DFT-PBEsol gives rhombohedral BaTiO₃ (space group R3m) a relative total energy (Amm2 phase taken as zero) of -0.30 meV per atom.
MACE-MPA-0 (machine-learned potential) gives cubic ordered Al₀.₅Ga₀.₅ (space group Pm-3m) a relative total energy (Amm2 phase taken as zero) of 26.64 meV per atom.
LAK gives orthorhombic KLaHf₂O₆ (space group Amm2) (relaxed from the Cm phase) (remark: doubtful: it includes the strain energy of another functional's geometry) a relative total energy (Amm2 phase taken as zero) of -0.010 meV per atom.